Calculated properties

DFT (r2SCAN) gives GaZr2TaO8 (space group P-1) a density ρ of 7.09 g/cm³, a formation energy ΔE_cp relative to the most competing phases of 65 meV/atom and an E_coh per atom of 6.89 eV/atom.

DFT (r2SCAN) gives ZnSeS2 (space group Ama2) a density ρ of 3.71 g/cm³, a formation energy ΔE_cp relative to the most competing phases of 155 meV/atom and an E_coh per atom of 2.81 eV/atom.